{"compound": "MoOCl₄ adsorbed on Si-terminated Mo₃Si(110) precovered with 5.2 I per nm²", "system": "A = 1.35 nm²", "method": "RPBE//rev-vdW-DF2", "remark": "the same calculation in rev-vdW-DF2 missed its lab check on clean surfaces; it binds differently on the clean surface", "change in adsorption energy from the clean surface (positive if weaker) [eV]": 1.17}
{"compound": "crystalline Ru(GeCl₃)₂(CO)₄", "system": "molecular solid, P21/c, 2 f.u. per primitive cell", "method": "rev-vdW-DF2", "density [g/cm³]": 2.543, "lattice constant along the unique axis [Å]": 10.080, "lowest optical phonon wavenumber at Γ [cm-1]": 27}
{"compound": "amorphous gallium zinc oxide with an atomic Ga:Zn ratio of 1:2", "system": "O atom (bonded to 1 Ga and 2 Zn at 1.81 to 1.93 Å), quenched structure 6, no defects", "method": "r²SCAN with semicore states", "remark": "such values missed their lab check; a learned potential made the glass; the sign means little, as η is near 1", "quadrupole coupling C_Q of ¹⁷O [MHz]": 4.20}
{"compound": "amorphous 5:1:6 indium-gallium-zinc oxide", "system": "O atom (of a hydroxyl; neighbours Zn at 2.04 Å (which has 4 O), Zn at 2.22 Å (5 O), In at 2.52 Å (6 O); H at 0.970 Å; 0.97 Å from the defect) at interstitial H (charge +1; as a hydroxyl; nearest metals Zn at 2.4 Å, Ga at 2.6 Å, Zn at 2.6 Å, Zn at 2.7 Å and In at 2.8 Å), spectral broadening 1 eV, measured ZnO peak used as the energy calibration standard", "method": "LAK with a full core hole on r²SCAN geometries", "remark": "not checked against measurements; a learned potential made the glass", "peak cross-section of the O K-edge absorption (1st of 2 peaks) [Mb]": 1.43, "peak cross-section of the O K-edge absorption (2nd of 2 peaks) [Mb]": 0.58}
{"compound": "SiH₂I₂ on iPr-dad-precovered Co/Si-terminated CoSi(100) (0.6 iPr-dad/nm²)", "system": "1.56 nm² cell, iPr-dad: 1,4-diisopropyl-1,4-diazabutadiene", "method": "rev-vdW-DF2", "remark": "this method missed its lab check on clean surfaces; an adsorbed state may be short-lived; it may split as it lands", "adsorption energy (negative if bound) [eV]": -2.60}
{"compound": "splitting of Si(OH)₃-OGe(OH)₃ (model cluster for the oxide of SiGe) at its Si–O bond with H₂PO₄⁻ as the etchant in aqueous medium", "system": "plus 3 explicit H2O, etchant conc. 1 M, proceeding associatively", "method": "ωB97M-V/SMD//B3LYP-D4", "remark": "this method missed its lab check", "Gibbs energy barrier at 25 °C (largest rise from the reactants or any minimum reached first) [kJ/mol]": 60.7, "log10 of the Eyring rate per bond in s⁻¹ (25 °C, 1 mol/L of etchant)": 2.2, "log10 of the second-order Eyring rate constant per bond in L mol⁻¹ s⁻¹ (25 °C, dilute limit)": 3.7}
{"compound": "reaction Ni(EtCp)* → Ni* + (EtCp)* on Al-terminated NiAl(100)", "method": "harmonic transition-state theory on RPBE//rev-vdW-DF2", "log10 of the forward rate constant in s⁻¹ (200 °C)": -3.5, "log10 of the forward rate constant in s⁻¹ (300 °C)": -0.8, "log10 of the forward rate constant in s⁻¹ (400 °C)": 1.1, "log10 of the backward rate constant in s⁻¹ (300 °C, per site at unit coverages)": 0.9}
{"compound": "first transition state in the aqueous cleavage of the Si-N bond of Si(NH2)(OH)2-NHSiH3 (a cluster model of silicon nitride) by F⁻ with NH4⁺", "system": "3 further explicit waters, etchant at 1 mol/L, its parts already together, associative path; at this point: Si-F forms", "method": "ωB97M-V/SMD//B3LYP-D4", "Si-N Wiberg bond order (bond to the leaving group)": 0.77, "intrinsic atomic orbital charge on the central Si [e]": 1.83, "intrinsic atomic orbital charge on the leaving N [e]": -1.19, "Si-F Wiberg bond order (forming bond)": 0.16}
{"compound": "hydroxylated α-cristobalite SiO₂(101) (single silanols, 4.9 OH/nm²)", "system": "band of the O-H stretch of weakly hydrogen-bonded OH bonded to Si (the higher in wavenumber of 2 such; 2 modes per cell) at the reacting site before the step Ru(chd)(CO)3 → Ru(chd)(CO)2* + CO (chd = 1,3-cyclohexadiene), simulation cell of 1.6 nm²", "method": "PBEsol", "remark": "not checked against measurements; rough, from few k-points", "infrared intensity (per cell, summed over both in-plane directions) [km/mol]": 810}
{"compound": "diamond (C)", "system": "interstitial C adjacent to a substitutional Ge dopant, charge +1, spin 1/2, about C1 symmetry, nucleus: C with 3 C at 1.39 to 1.50 Å and 1 Ge at 1.82 Å, 2.13 Å from the atom with the most spin", "method": "r²SCAN on HSE06 geometries", "net spin on the atom (in its Voronoi cell) [electrons]": 0.065}
{"compound": "amorphous 3:1:2 indium-gallium-zinc oxide", "system": "O atom (bonded to 2 In and 1 Zn; 2.32 Å from the defect) at interstitial H (charge +1; as a hydroxyl; nearest metals In at 2.4 Å, In at 2.4 Å, Ga at 2.4 Å, Zn at 2.6 Å and Zn at 3.2 Å)", "method": "LAK on r²SCAN geometries", "remark": "such values missed their lab check; a learned potential made the glass", "quadrupole coupling C_Q of ¹⁷O [MHz]": 4.61}
{"compound": "GeO₂ (amorphous)", "system": "one HF molecule", "method": "transition-state theory on r²SCAN+rVV10", "remark": "not checked against measurements; a learned potential made the glass; may hold only below about 10^1 Pa; uncertain by an order of magnitude or more; a real film may be far more permeable; in some cells a lower path may be missing, or the gas reacts beyond the saddle, or one of the path's saddles is unconfirmed, so the barrier may be too low", "log10 of the permeability in mol/(m s Pa) (dilute gas, 25 °C, median over 5 cells)": -12.5}
{"compound": "amorphous In-Ga-Zn oxide (In:Ga:Zn = 3:2:1)", "system": "O atom (bonded to 3 In and 1 Zn; 3.96 Å from the defect) at interstitial H (charge +1; as a hydroxyl; nearest metals Ga at 2.3 Å, Zn at 2.5 Å, Ga at 2.7 Å, In at 2.7 Å and Ga at 3.0 Å)", "method": "r²SCAN", "remark": "such values missed their lab check; a learned potential made the glass", "quadrupole coupling C_Q of ¹⁷O [MHz]": -2.40, "field-gradient asymmetry η": 0.85}
{"compound": "amorphous In₂O₃ with one added Ni atom", "system": "lowest-energy site per supercell, averaged over supercells", "method": "HSE06 on r²SCAN geometries", "remark": "not checked against measurements; a learned potential made the glass; charge or spin leaves the guest in some cells; an electronic state is unsure; this method may prefer other sites", "transition level above valence band (+3/+2) [eV]": 1.20}
{"compound": "transition state of the gas-phase oxidative addition Ir(C2H4)(acac) + CH3OH → IrH(C2H4)(CH3O)(acac)", "system": "singlet path; acac: acetylacetonate", "method": "ωB97X-D3(BJ)", "magnitude of the imaginary frequency [cm-1]": 1125, "total Hirshfeld charge on the first reactant's atoms [e]": 0.09}
{"compound": "clean (0001) surface of ruthenium", "system": "N atom (in C8H24N4Ta; bonded to 2 C and Ta; N-C 1.44 Å, N-Ta 2.07 Å) of reacted Ta(NMe2)5 (split into C8H24N4Ta (on Ru) and C2H6N (on Ru)), adsorbed at a surface density of 0.99 × 10¹⁴ per cm²", "method": "r²SCAN ΔSCF on r²SCAN+rVV10 geometries", "remark": "not checked against measurements; other products may be lower; the hole is probably overscreened in this small cell; a charge-transfer final state, so the main line may lie higher", "core-level N 1s binding-energy shift (relative to N bonded to 2 C and Ta in gaseous Ta(NMe2)5, a mean over 5 such atoms, after adding the adsorbate-free surface's work function) [eV]": 0.13, "final-state (screening) part of the N 1s shift (relative to N bonded to 2 C and Ta in gaseous Ta(NMe2)5, a mean over 5 such atoms, after adding the adsorbate-free surface's work function) [eV]": -1.62}